DFT results

compound	system	theory	remark	result
chlorinated m-HfO2(-111) (2.3 terminal Cl/nm², 6.9 bridging Cl/nm²)	reaction Cl* + Hf(MeCp)2Me(OMe) → OMe* + Hf(MeCp)2MeCl (Hf(MeCp)2Me(OMe) = methoxo(methyl)bis(methylcyclopentadienyl)hafnium), 1.31 nm² supercell	rev-vdW-DF2//r2SCAN+rVV10	not checked against measurements; includes the strain of a crowded layer	reaction energy (from the separated reactants to the adsorbed products) -0.90 eV; reaction energy (from the separated reactants to the separated products) -0.36 eV; desorption energy of the gaseous product 0.54 eV
bare W(110) surface	reaction Hf(NMe2)4 → C8H23HfN4* + H* (by C-H scission; Hf(NMe2)4 = tetrakis(dimethylamido)hafnium) at a full inhibitor layer of (dimethylamino)dimethyl(3,3,3-trifluoropropyl)silane (bound by SiMe2(C2H4CF3)(NMe2) → SiC6H13NF3* + CH3*; 1.3 per nm²), 1.48 nm² supercell	r2SCAN+rVV10	an unconfirmed saddle; the inhibitors move aside, over an unknown barrier	reacting C-H distance at the transition state 1.71 Å; reacting H-W distance at the transition state 1.90 Å; reacting C-W distance at the transition state 3.04 Å
bare (100) face of TiN	reaction CCTBA → Co2(CO)6* + C6H10* (CCTBA = dicobalt hexacarbonyl tert-butylacetylene) at a full inhibitor layer of butanethiol (bound by BuSH → C4H9S* + ½ H2; 5.6 per nm²), less one molecule per cell,, 1.78 nm² supercell	rev-vdW-DF2//r2SCAN+rVV10	not checked against measurements; a surface atom is drawn up, over an unknown barrier; from a constrained structure, not a true saddle; the inhibitors move aside, over an unknown barrier; the reference layer relaxed to a lower form	transition-state energy (relative to the separated reactants) 6.48 eV
Cu2O(100) with 5.6 bridging OH per nm² (a model of copper's native oxide), carrying the product of Ru(cymene)(chd) → C16H21Ru* + H* (by C-H scission, and then H2O leaves to the gas, taking the surface's OH with it)	reaction Ru(cymene)(C6H7)* + H2 → RuH(C6H7)(cymene·H)*, 1.43 nm² cell, gas at 10 Pa	transition-state theory on r2SCAN+rVV10	not checked against measurements; a lower path may exist; the precursor's own reaction is doubtful; the product can fall back, so it assumes a further step that takes 1 s; with estimated vibrations	log10 of the net rate per site in s⁻¹, ignoring competing reactions (150 °C) -21.3; log10 of the net rate per site in s⁻¹, ignoring competing reactions (250 °C) -19.1; log10 of the net rate per site in s⁻¹, ignoring competing reactions (350 °C) -17.7; log10 of the net rate per site in s⁻¹, ignoring competing reactions (450 °C) -16.7
OH-terminated α-cristobalite SiO2(101) (single silanols, 4.9 OH/nm²)	reaction O-H* + Ru(PhEt)(Et-chd) → O-Ru(Et-chd)(PhEt·H)* (Ru(PhEt)(Et-chd) = (1-ethyl-1,4-cyclohexadiene)(ethylbenzene)ruthenium), 1.63 nm² supercell	HSE06-D3(BJ)//r2SCAN+rVV10	r2SCAN+rVV10 missed its lab check on barriers; a lower path may exist	activation barrier (from the adsorbed state) 2.03 eV; transition-state energy (relative to the separated reactants) 0.96 eV
bare Cu(111)	bis(cyclopentadienyl)dimethylhafnium adsorbed on a full inhibitor layer of acetic acid (bound by AcOH → C2H3O2* + ½ H2; 6.7 per nm²), 1.48 nm² cell	rev-vdW-DF2//r2SCAN+rVV10	not checked against measurements	molecular adsorption energy (negative if bound) -0.38 eV
native cobalt oxide, modelled as wurtzite CoO(0001) with 5.7 bridging OH/nm²	reaction O-H* + Hf(NMe2)4 → O-Hf(NMe2)3* + HNMe2 (Hf(NMe2)4 = tetrakis(dimethylamido)hafnium) at a full inhibitor layer of butylphosphonic acid (bound by BuPO3H2 → PC4H10O3* + H*; 2.8 per nm²), less one molecule per cell,, supercell area 1.40 nm², p_gas = 10 Pa	transition-state theory on r2SCAN+rVV10	not checked against measurements; a product has no bond to the surface, and might desorb; from a constrained structure, not a true saddle; the true top may be higher; with estimated vibrations	log10 of the reverse rate constant in s⁻¹ (250 °C) 4.1
Si0.5Ge0.5(100), with OH on each dimer's Si and H on its Ge, on alternate sides of the row	reaction O-H* + MoCl5 → O-MoCl4* + HCl, 1.22 nm² cell, gas at 10 Pa	transition-state theory on r2SCAN+rVV10	not checked against measurements; one random arrangement of the alloy	Arrhenius activation energy of desorption of the gaseous product (250 °C) 0.28 eV; log10 of the prefactor of desorption of the gaseous product in s⁻¹ (250 °C) 15.5; log10 of the rate constant of desorption of the gaseous product in s⁻¹ (250 °C) 12.9
bare Ru(0001) surface	reaction MoOCl4 → MoOCl3* + Cl*, supercell area 1.01 nm², p_gas = 10 Pa	transition-state theory on r2SCAN+rVV10	this method missed its lab check on sticking probabilities; a lower, reacted state exists; an upper limit; no saddle was found	log10 of the reaction probability per collision (250 °C) 0.0
bare Co(0001)	MoCl5 adsorbed on a full inhibitor layer of ethanol (bound by EtOH → C2H5O* + ½ H2; 5.4 per nm²), 1.47 nm² cell, gas at 10 Pa	transition-state theory on rev-vdW-DF2//r2SCAN+rVV10	not checked against measurements; it binds more strongly between the inhibitors; the adsorbed precursor is ionized, so this holds only at about one per cell; with estimated vibrations	log10 of the equilibrium fractional coverage by the intact molecule, ignoring reactions (400 °C) -2.7
bare Mo(110) surface	reaction [C7H5O2]* + MoO2Cl2 → Cl* + [C7H5O2]MoO2Cl* at a full inhibitor layer of benzoic acid (bound by PhCOOH → C7H5O2* + ½ H2; 2.0 per nm²), 1.54 nm² supercell	r2SCAN+rVV10	not checked against measurements	reaction energy (from the separated reactants to the adsorbed products) -1.12 eV
hydroxylated rutile SnO2(110) carrying 4.7 terminal OH per nm² and 4.7 bridging OH per nm²	reaction O-[C3H9Si]* + Ru(EtCp)2 → O-Ru(EtCp)* + [C3H9Si]EtCp (Ru(EtCp)2 = bis(ethylcyclopentadienyl)ruthenium) at a full inhibitor layer of (dimethylamino)trimethylsilane (bound by SiMe3(NMe2) + H* → SiC3H9* + C2H7N; 2.3 per nm²), less one molecule per cell,, supercell area 1.29 nm², p_gas = 10 Pa	transition-state theory on rev-vdW-DF2//r2SCAN+rVV10	not checked against measurements; a higher saddle may lie on the way; a product has no bond to the surface, and might desorb; from a constrained structure, not a true saddle; may be too low, as electrons probably enter the slab's coarsely sampled conduction band; other bonds change too; sensitive to the slab's thickness; the true top may be higher; with estimated vibrations	log10 of the net rate per site in s⁻¹, ignoring competing reactions (150 °C) -42.2; log10 of the net rate per site in s⁻¹, ignoring competing reactions (250 °C) -33.5; log10 of the net rate per site in s⁻¹, ignoring competing reactions (350 °C) -27.6
silicon (100) surface, 2×1 dimer reconstruction, with one hydrogen atom on each dimer atom	reaction Ru(acac)2(CO)2 → Ru(acac)(CO)2* + acac* (opening one of the surface's Si-Si bonds; Ru(acac)2(CO)2 = bis(acetylacetonato)dicarbonylruthenium), 2.36 nm² supercell	r2SCAN+rVV10	not checked against measurements; other bonds change too	reaction energy (from the separated reactants to the adsorbed products) 0.51 eV
disordered RuO2 layer on Ru(0001), with 3.8 OH per nm² (a model of ruthenium's native oxide)	reaction O-H* + Ru(EtCp)2 → O-Ru(EtCp)* + EtCpH (Ru(EtCp)2 = bis(ethylcyclopentadienyl)ruthenium) at a full inhibitor layer of pyridine (bound by pyridine → pyridine*; 1.9 per nm²), 1.57 nm² cell	r2SCAN+rVV10	an unconfirmed saddle; one patch of a glass that a learned potential made; the reference layer relaxed to a lower form	reacting H-C distance at the transition state 1.34 Å; reacting Ru-O distance at the transition state 2.14 Å; reacting O-H distance at the transition state 1.30 Å; reacting Ru-C distance at the transition state (shortest of 5) 2.36 Å; reacting Ru-C distance at the transition state (longest of 5) 3.61 Å
amorphous Si3N4 with 4.3 NH2 and 4.3 NH per nm²	reaction [C6H5O]* + Hf(NMe2)4 → NMe2* + [C6H5O]Hf(NMe2)3 (Hf(NMe2)4 = tetrakis(dimethylamido)hafnium) at a full inhibitor layer of phenol (bound by phenol → C6H5O* + H*; 1.7 per nm²), 1.16 nm² cell, gas at 10 Pa	transition-state theory on rev-vdW-DF2//r2SCAN+rVV10	not checked against measurements; from a constrained structure, not a true saddle; its edge-sharing tetrahedra may be unusually reactive; one patch of a glass that a learned potential made; the slab has a lower form; with estimated vibrations	log10 of the net rate per site in s⁻¹, ignoring competing reactions (150 °C) -17.4; log10 of the net rate per site in s⁻¹, ignoring competing reactions (250 °C) -15.0; log10 of the net rate per site in s⁻¹, ignoring competing reactions (350 °C) -13.3
germanium (100) surface, 2×1 dimer reconstruction, with one hydrogen atom on each dimer atom	reaction Si2H6 → SiH2(SiH3)* + H*, supercell area 1.28 nm², p_gas = 10 Pa	transition-state theory on rev-vdW-DF2//r2SCAN+rVV10	this method missed its lab check on sticking probabilities; with estimated vibrations	log10 of the rate constant of the reaction from the adsorbed state in s⁻¹ (250 °C) -2.9
a-Al2O3 (7.2 OH/nm²)	reaction O-H* + MoO2(acac)2 → O-MoO2(acac)* + Hacac (MoO2(acac)2 = bis(acetylacetonato)dioxomolybdenum) at a full inhibitor layer of acetylacetone (enol) (bound by Hacac + OH* → C5H7O2* + H2O; 3.6 per nm²), less one molecule per cell,, supercell area 1.11 nm², p_gas = 10 Pa	transition-state theory on HSE06-D3(BJ)//r2SCAN+rVV10	not checked against measurements; crowded by its periodic images; from a constrained structure, not a true saddle; one patch of a glass that a learned potential made; the inhibitors move aside, over an unknown barrier; the slab has a lower form; the top may be a constrained point on the way into the layer; with estimated vibrations	Arrhenius activation energy of the reaction from the adsorbed state (250 °C) 1.15 eV; log10 of the rate constant of the reaction from the adsorbed state in s⁻¹ (250 °C) -1.1
amorphous WO3 with 4.1 OH/nm² (model of the native oxide on W)	tetrakis(dimethylamido)hafnium adsorbed on a full inhibitor layer of 3-hexyne (bound by hexyne + H* → C6H11*; 2.7 per nm²), supercell area 1.46 nm², p_gas = 10 Pa	transition-state theory on rev-vdW-DF2//r2SCAN+rVV10	not checked against measurements; a structure isn't fully relaxed; one patch of a glass that a learned potential made; with estimated vibrations	log10 of the equilibrium fractional coverage by the intact molecule, ignoring reactions (250 °C) -10.7